Simulation summary

ωB97X-D3(BJ) predicts that HfCl4 + BBr3 → HfBrCl3 + BBr2Cl (gas-phase ligand exchange) has a distance between the newly bonded Hf and Br atoms in the first product of 2.46 Å, a Mayer's bond order for the new hafnium-bromine bond in the first-listed product of 1.16, a net atomic charge of Hf in the first product by Hirshfeld partitioning of 0.62 e, a B-Cl bond length in the second product (bond formed by the reaction) of 1.73 Å, a B-Cl Mayer BO (bond formed, product 2) of 1.36 and a Hirshfeld charge on B in the second product of 0.11 e.